DFT results

[HSE06] Zr₆RuBi₂ [P31m, #157], niobium on the zirconium site (14-fold site), on 1 of 18 sublattice sites: substitution energy = 0.51 eV